Calculated properties

r2SCAN run on amorphous C69H13Si11O7 at 2.649 g/cm³ (remark: a learned potential made the glass) finished: static relative permittivity εr = 16.5